RuO2 (P42/mnm), neutral Ru vacancy, 24-atom cell, O-rich by PBEsol → formation energy -0.54 eV
Ta$_{2}$W$_{3}$MoN$_{6}$ (P3m1, #156), neutral Ta-on-Mo antisite defect (Ta$_{\mathrm{Mo}}$), 48-atom cell, chemical potentials of the pure elements by r2SCAN → formation energy -1.38 eV
ordered In$_{0.5}$Ga$_{0.5}$As (Pmm2, #25), neutral As-on-Ga antisite defect (As$_{\mathrm{Ga}}$) (site 1 of 2), 24-atom cell, chemical potentials of the pure elements by PBEsol → formation energy 1.83 eV
PdTeSe (P2$_{1}$/m, #11), neutral Se self-interstitial (Se$_{\mathrm{i}}$), 48-atom cell, chemical potentials of the pure elements by PET-OMat-S (machine-learned potential) → formation energy 1.47 eV
BeCd4SSe4 (R3m), neutral Se vacancy (site 3 of 4), 40-atom cell, from the pure elements by HSE06 (remark: doubtful: it includes the strain energy of another functional's geometry) → formation energy 2.87 eV
Ba$_{2}$Ca$_{4}$Bi$_{3}$F$_{2}$ (I4/mmm, #139), neutral Bi monovacancy (V$_{\mathrm{Bi}}$) (9-fold site), 33-atom cell, chemical potentials of the pure elements by PBEsol → formation energy 3.69 eV
Sc5GeSe5 (P-1), neutral Sc interstitial, 33-atom cell, from the pure elements by HSE06 (remark: doubtful: it includes the strain energy of another functional's geometry) → formation energy -1.13 eV
ordered In$_{0.4}$Al$_{0.6}$P (I-4m2, #119), neutral In-on-Al antisite defect (In$_{\mathrm{Al}}$) (site 2 of 2), 30-atom cell, chemical potentials of the pure elements by rev-vdW-DF2 → formation energy 0.94 eV
In2AlPSb2 (Cm), neutral P-on-Al antisite (next to 2 P and 2 Sb), 36-atom cell, from the pure elements by MACE-MPA-0 (machine-learned potential) → formation energy 1.57 eV
InGa5Al2P8 (Pm), neutral In-on-Ga antisite (site 4 of 5), 32-atom cell, from the pure elements by optB88-vdW (remark: doubtful: it includes the strain energy of another functional's geometry) → formation energy 0.77 eV
Sc$_{3}$AsS$_{2}$ (Immm, #71), neutral S self-interstitial (S$_{\mathrm{i}}$), 30-atom cell, chemical potentials of the pure elements by LDA (remark: doubtful: it includes the strain energy of another functional's geometry) → formation energy 1.34 eV
ordered SnS$_{1.2}$Se$_{0.8}$ (P-3m1, #164), neutral S monovacancy (V$_{\mathrm{S}}$) (site 1 of 3), 45-atom cell, chemical potentials of the pure elements by r2SCAN+D3(BJ) → formation energy 1.76 eV